Computed values

Within PBE0-D3(BJ), the gas-phase reaction Nb(NEt2)5 → Nb(NHEt)(NEt2)4 + C2H4 is found to have a magnitude of the transition state's imaginary frequency of 735 cm-1, a C-H distance in the transition state (breaking bond) of 1.714 Å, a N-C distance in the transition state (breaking bond) of 1.548 Å and a N-H distance in the transition state (forming bond) of 1.133 Å. an isolated neutral O–Xe atom pair (lowest electronic state found, head-on collision, vs. center-of-mass energy) was studied in scalar-relativistic Hartree-Fock (remark: not checked against measurements), where its distance of closest approach (at 1000 eV) equals 0.4774 Å and its distance of closest approach (at 3000 eV) equals 0.3097 Å. Within B3LYP-D4/C-PCM with no outer waters, C₃H₆NO₃⁻ in water (singlet, protonated at alcohol O; ligand, in any protonation state: L-serinate) is found to have a O-H bond length of the most positive H of 0.977 Å and a zero-point energy of 261.7 kJ/mol. A hydrogen interstitial defect paired with a titanium-for-hafnium substitution in m-HfO₂ (charge +1, atom: Ti with 7 O at 1.86 to 2.33 Å and 1 H at 2.30 Å, part of the defect) was studied in PBEsol ΔSCF on r2SCAN geometries (remark: such values missed their lab check, which had only other elements), where its core-level Ti 2p binding-energy shift (relative to Ti on Hf's site at charge 0) equals 0.23 eV. Within DFT-r2SCAN, wurtzite AlN with Sc on 50% of the cation sites, with the dopants filling adjacent basal planes in turn (stress-free, Al24Sc24N48 cell, uniform polarization reversal through the layered hexagonal structure) (remark: the same calculation in r2SCAN+rVV10 missed its lab check; real films switch at far lower fields) is found to have an intrinsic coercive field from the path's steepest slope (forward) of 9.6 MV/cm and an intrinsic coercive field from the path's steepest slope (backward) of 9.6 MV/cm. Within DFT-HSE06, an oxygen interstitial defect paired with an oxygen-for-carbon substitution in 4H-SiC (4H polytype, charge +1, spin 1/2, on the hexagonal site of C, about Cs symmetry, nucleus: C with 4 Si at 1.87 to 1.89 Å, 4.68 Å from the atom with the most spin) (remark: this charge is never the stable one) is found to have an isotropic ¹³C hyperfine coupling a of 17.8 MHz, an axial ¹³C hyperfine coupling b (A∥ = a + 2b) of 1.68 MHz, a net spin on the atom (in its Voronoi cell) of 0.018 electrons, a net s spin on the atom (in its PAW sphere) of 0.003 electrons and a net p spin on the atom (in its PAW sphere) of 0.009 electrons. An In atom (with a share of the trapped electrons; neighbours O at 2.15, 2.18, 2.18 and 2.23 Å; nearest metal Ga at 2.99 Å; 2.12 Å from the defect) at an O vacancy (charge 0; the missing O was bonded to 2 In, 1 Ga and 1 Zn; nearest metals Ga at 1.8 Å, In at 2.1 Å, In at 2.1 Å, Zn at 2.5 Å and Ga at 3.5 Å) in amorphous In-Ga-Zn oxide (In:Ga:Zn = 5:1:3) was studied in r2SCAN ΔSCF (remark: not checked against measurements; a learned potential made the glass), where its core-level In 3d binding-energy shift (relative to its element's mean in the defect-free film) equals -0.24 eV. Within HISS, N on O's site in amorphous In-Ga-Zn oxide (In:Ga:Zn = 10:1:1) (at an O site originally bonded to Ga at 1.83 Å, Zn at 1.94 Å, In at 2.13 Å) (remark: a learned potential made the glass; not checked against measurements, and a related check on crystals missed; a single hole may be bound too weakly; one site in one model; may include the glass's own relaxation) is found to have a transition level below conduction band (+1/0) of 1.05 eV, a transition level below conduction band (0/-1) of 0.22 eV, a transition level above valence band (+1/0) of 1.97 eV and a transition level above valence band (0/-1) of 2.80 eV. Within PBEsol on HSE06 geometries, a lithium-for-zinc substitution in InGaZnO₄ (space group P2/m, no. 10) (Ga and Zn ordered in rows, charge +1, spin 1, about C1 symmetry, nucleus: Zn with 4 O at 1.94 to 1.98 Å, 2.54 Å from the atom with the most spin) (remark: the isotropic part lacks core polarization) is found to have an isotropic ⁶⁷Zn hyperfine coupling a of -5.77 MHz and an axial ⁶⁷Zn hyperfine coupling b (A∥ = a + 2b) of 1.69 MHz. Within PBEsol ΔSCF on HSE06 geometries, an O atom (bonded to 1 H at 0.97 Å, 1 Al at 1.88 Å and 1 Zn at 1.92 Å; bonded to the added H; 0.3 Å into the amorphous Al2O3 from the interface) at an O vacancy with added 2 H (charge +4; 0.3 Å into the amorphous InGaZn4O7 from the interface) in a stack of a-Al₂O₃ on a-InGaZn₄O₇ (remark: atoms' shifts narrowly missed their lab check; one small model of the interface; includes a wider rearrangement of the stack; atoms move off their sites; the passivant doesn't stay bonded at the defect) is found to have a core-level O 1s binding-energy shift (relative to the same atom without the defect) of 2.56 eV, an initial-state part of the O 1s shift (relative to the same atom without the defect) of 2.42 eV and a final-state (screening) part of the O 1s shift (relative to the same atom without the defect) of 0.14 eV. Within HSE06 on r2SCAN geometries, the carbon recoil atom in C (space group Fd-3m, no. 227) (struck atom bonded to 4 C, 46.9 eV transferred, single event, 184 atoms per cell, 0 K, initial momentum along [0.69 1 -0.38], 54° off the direction to a bonded atom, C lying 4.3 Å downrange at a lateral offset of 0.8 Å) (remark: not checked against measurements; run without spin, though a magnetic state lies lower) is found to have an energy stored in the relaxed damage of 19.66 eV. Within transition-state theory on ωB97M-V//r2SCAN+rVV10, the reaction O-H* + RuCpEt(CO)2 → O-RuEt(CO)2* + CpH (RuCpEt(CO)2 = dicarbonyl(cyclopentadienyl)(ethyl)ruthenium) at a full inhibitor layer of (dimethylamino)trimethylsilane (bound by SiMe3(NMe2) + H* → SiC3H9* + C2H7N; 0.7 per nm²) on methylated amorphous SiO2 (a model of SiOCH), with 2.8 Si-CH3 and 1.4 OH per nm² (1.45 nm² cell, gas at 10 Pa) (remark: not checked against measurements; one patch of a glass that a learned potential made; the slab may have a lower form; with estimated vibrations) is found to have a log10 of the net rate per site in s⁻¹, ignoring competing reactions (150 °C) of -17.7, a log10 of the net rate per site in s⁻¹, ignoring competing reactions (250 °C) of -14.2 and a log10 of the net rate per site in s⁻¹, ignoring competing reactions (350 °C) of -12.0. MgO:Be (rock salt, 2 Be_Mg in 16 f.u.) (epitaxial (111) film, in-plane biaxial strain of -1%, single quasirandom supercell with P1 symmetry, a ≤ b ≤ c in pseudocubic notation) was studied in DFT-PBEsol (remark: the same calculation in r2SCAN+rVV10 missed its lab check; r2SCAN+rVV10 missed a lab check of how strain shifts anatase's soft mode), where its soft-mode frequency along a equals 455 cm-1, its soft-mode frequency along b equals 454 cm-1, its soft-mode frequency along c equals 381 cm-1, its soft-mode share of the ionic permittivity along a equals 0.18, its soft-mode share of the ionic permittivity along b equals 0.21 and its soft-mode share of the ionic permittivity along c equals 0.16. Within r2SCAN+rVV10, the reaction H2 → H* + H* (opening one of the surface's Si-Si bonds) on H/Si(100)-(2×1) at one H per dimer atom (1.18 nm² supercell) (remark: not checked against measurements) is found to have a reaction energy (from the separated reactants to the adsorbed products) of -0.21 eV. A lithium-for-zirconium substitution in monoclinic ZrO₂ (net magnetization 1 μB (q = -2), 0 μB (q = -3)) was studied in DFT-r2SCAN (remark: one charge is never the lowest (negative U); this method missed its lab check), where its transition level above valence band (-2/-3) equals 0.61 eV and its transition level below conduction band (-2/-3) equals 3.54 eV. gas-phase negative ion formation via e⁻ + BFBr₂ → BFBr + Br⁻ was studied in CCSD(T)//ωB97X-D3(BJ) (remark: not checked against measurements), where its thermochemical threshold energy at 0 K equals 1.01 eV.